Simulation summary

Calculations on an In atom (bonded to 5 O; 3.88 Å from the defect) at interstitial H (charge -1; as H on metal; nearest metals Ga at 1.6 Å, Zn at 1.8 Å, Zn at 2.9 Å, Ga at 3.1 Å and Zn at 3.5 Å) in amorphous InGaZnO4 (a-InGaZnO4) with LAK on r2SCAN geometries (remark: such values missed their lab check, which had only other elements; a learned potential made the glass; usually not the lowest form at this charge; includes a lasting rearrangement of the glass) yield a nuclear quadrupole interaction constant C_Q(¹¹⁵In) of 246 MHz.
With r2SCAN, we obtain for an In atom (bonded to 6 O; 3.97 Å from the defect) at interstitial H (charge -1; as a hydroxyl; nearest metals In at 2.4 Å, In at 2.5 Å, In at 2.6 Å, In at 2.9 Å and In at 3.1 Å) in amorphous In-Ga-Zn oxide (In:Ga:Zn = 10:1:1) (remark: such values missed their lab check, which had only other elements; a learned potential made the glass; it may ionize in a larger cell; metals trap two of the electrons, and in HSE06 such forms are almost never as stable as charge +1) a nuclear quadrupole interaction constant C_Q(¹¹⁵In) of -177 MHz and a quadrupolar asymmetry parameter ηQ of 0.87.